1. V2Se9 in C2/c, No. 15: r²SCAN+rVV10 hydrostatic pressure coefficient of the energy gap -125 meV/GPa, calculated hydrostatic deformation potential of the gap (dE_g/dlnV) 2.20 eV, calculated volume deformation potential of the minimum direct band gap 2.00 eV, fractional change in magnetic moment per fractional change in volume 0.70, bulk modulus 17.6 GPa
2. W3Nd2O12 in C2/c, No. 15: DFT-r2SCAN (remark: 4f levels left out) hydrostatic pressure coefficient of the energy gap 18.7 meV/GPa, calculated hydrostatic deformation potential of the gap (dE_g/dlnV) -1.32 eV, calculated volume deformation potential of the minimum direct band gap -1.17 eV, bulk modulus 70.5 GPa
3. Sn3Mn in Cmce, No. 64: DFT-r2SCAN atomic volume 24.1 A^3/atom
4. Ag3P11 in Cm, No. 8: DFT-HSE06 calculated bandgap 1.44 eV